DFT results

We ran RPBE energies in a Boltzmann average over cells with 0 to 3 CO on the Ni3Zn/Co/Ni(111) slab strained by +2% and held at 210 °C and found that its CO coverage is 0.49 ML.
We ran r²SCAN on InAs:Mg (47% GaAs, [Mg] = 10^18.1 cm⁻³, growth temperature 600 °C, anion share 0.55) (remark: an upper limit) and found that its log10 of the compensating charge per cm³ is 12.
When the isolated Sn center in Y2O3:Sn for Δμ(O) = −3 eV is calculated with HSE06, the depth of the first electron is 1.31 eV, the relaxation energy of the first electron is 1.44 eV, the optical depth of the first electron is 2.75 eV and the binding energy is 0.000 eV.
When the (0 0 1) tetragonal cesium calcium palladium arsenide CsCaPd4As4 surface (space group P4/mmm) is calculated with PBE, the surface energy is 0.24 J/m2.
When the (0001) hexagonal radium platinum silicide RaPtSi surface (space group P-6m2) is calculated with r2SCAN, the work function is 1.59 eV.
When hexagonal ordered LaI1.5Br1.5 (space group P-6) is calculated with r²SCAN+rVV10, the energy of formation is -2.03 eV/atom.
When the (0 1 0) orthorhombic SiC surface (space group Pnnm) is calculated with r2SCAN, the semilocal ionisation energy is 5.81 eV and the semilocal electron affinity is 3.09 eV. Experiment gives SiC (4H, P63mc) an electron affinity of 3.55 eV. Experiment gives SiC (cubic, F-43m) an ionisation energy of 7 eV (photoemission threshold).
When orthorhombic strontium magnesium hydride SrMgH4 (space group Cmc21) (element: H, temperature: 600, vacancies: 2) is calculated with PET-MAD, by classical dynamics, the log10 of H's tracer diffusion coefficient (or its upper limit) at 600 K with 2% of its sites empty, in dynamics under a universal potential is -6.06 cm²/s, the log10 of H's ionic conductivity (or its upper limit) at 600 K with 2% of its sites empty, in dynamics under a universal potential is -0.88 S/cm and the activation energy of H's diffusion with 2% of its sites empty, in dynamics under a universal potential is 0.35 eV.